a shorted capacitor of tetragonal (P4mm) PbTiO3 (001) between Cr(001) electrodes, 16 cation planes thick, ending in TiO2 below and PbO above, bcc Cr strained to fit the film, abrupt single-domain model, polarized away from the top interface, planes counted from the interface that the polarization points away from
functional: r²SCAN+rVV10
remark: not checked against measurements
local density of states at the Fermi energy in cation plane 1: 0.098 per eV per cation
local density of states at the Fermi energy in cation plane 2: 0.43 per eV per cation
local density of states at the Fermi energy in cation plane 3: 0.012 per eV per cation
local density of states at the Fermi energy in cation plane 4: 0.32 per eV per cation
local density of states at the Fermi energy in cation plane 5: 0.0037 per eV per cation
local density of states at the Fermi energy in cation plane 6: 0.24 per eV per cation

a shorted capacitor of polar (Pca21) ZrO2 (001) between CoAl(110) electrodes, 8 cation planes thick, CsCl-type CoAl strained to fit the film, abrupt single-domain model, polarization counted from cubic fluorite, polarized from bottom to top, with one O moved from the film's outermost layer into the electrode at the bottom interface, one per 80 Å², neutral cell, planes counted from the interface that the polarization points away from
functional: r²SCAN+rVV10
remark: not checked against measurements; the electrode is strained by up to 6.5%
local density of states at the Fermi energy in cation plane 1: 0.052 per eV per cation
local density of states at the Fermi energy in cation plane 2: 0.0032 per eV per cation
local density of states at the Fermi energy in cation plane 3: 0.00018 per eV per cation
local density of states at the Fermi energy in cation plane 4: 1.5e-05 per eV per cation
local density of states at the Fermi energy in cation plane 5: 2.6e-05 per eV per cation
local density of states at the Fermi energy in cation plane 6: 0.00038 per eV per cation